Simulation summary

With r2SCAN+SOC, we obtain for the cubic Sc2RuIr(110) surface [Fm-3m] (thickness t = 9.0 Å) a DOS near EF (about ±0.2 eV) of 0.769 states/eV per atom.